First-principles data

formula & symmetry & system & functional & remark & result \\
\hline
B3P2Sb & Imm2, #44 & - & DFT-LDA & - & volume 13.2 Å3/atom \\
Li3Te2 & P4mm & - & optB88-vdW & - & E_form -0.82 eV per atom \\
SrNiRuGe2 & I-4m2, #119 & -3% (001) biaxial strain & rMS-RPBEl & - & volume 18.4 Å3/atom \\
Li2HfWO6 & R-3, #148 & - & HSE06 hybrid DFT & without LO-TO splitting & highest-frequency Γ mode without LO–TO splitting 922 cm⁻¹ \\